- Cs3NiH4F (P4/mmm, #123): r2SCAN+rVV10 net magnetic moment μ 0.00 μB/atom
- ZrPtGe (F-43m, #216): DFT (r2SCAN) net magnetic moment μ 0.00 μB/atom
- KLiBr2 (Cmc21): DFT (r2SCAN) net magnetic moment μ 0.00 μB/atom
- BaAcTl2 (P4/mmm): DFT (r2SCAN) net magnetic moment μ 0.00 μB/atom
- BaLaAgCl6 (P-6, #174): DFT (r2SCAN) net magnetic moment μ 0.00 μB/atom
- Cs2TiN2 (Ibam, #72): r2SCAN+rVV10 net magnetic moment μ 0.00 μB/atom
- Li6Ba (P4/mmm, #123): DFT (r2SCAN) net magnetic moment μ 0.00 μB/atom
- Cs2RbAlCl6 (Fm-3m, #225): DFT (r2SCAN) net magnetic moment μ 0.00 μB/atom
- AgCrGeS4 (C2/m, #12): DFT (r2SCAN) net magnetic moment μ 0.00 μB/atom
- BaPb2S3 (Immm, #71): r2SCAN+rVV10 net magnetic moment μ 0.00 μB/atom
- Cu4Zn3Ge (Im-3m, #229): DFT (r2SCAN) net magnetic moment μ 0.00 μB/atom
- BaS2 (C2/c): hybrid DFT (HSE06) net magnetic moment μ 0.00 μB/atom
- CsBiSnSe3 (P3m1, #156): r2SCAN+rVV10 net magnetic moment μ 0.00 μB/atom
- CsCu2Si (R-3m, #166): DFT (r2SCAN) net magnetic moment μ 0.00 μB/atom
- NaAsSe2 (Pm, #6): DFT (r2SCAN) net magnetic moment μ 0.00 μB/atom
- NaGa5Ge (P4/nmm): r2SCAN+rVV10 net magnetic moment μ 0.00 μB/atom